Simulation summary

Sc4InY3Te4 in I4mm by r2SCAN (remark: doubtful: the cell and its end members may not have kept one structure) → mixing energy relative to YScTe and InScTe in the P4/nmm structure 63.06 meV/atom